Calculated properties

N12 predicts that zinc replacing copper (ZnCu) in Pt$_3$Cu$_2$Al$_{10}$ (I4/mmm) (1 in 4) has an energy of substitution of 0.54 eV.

LDA predicts that Rh substituting for Cu in delafossite ScCuO2 (R-3m) (1 in 13) (remark: doubtful: it includes the strain energy of another functional's geometry) has an energy of substitution of 2.26 eV.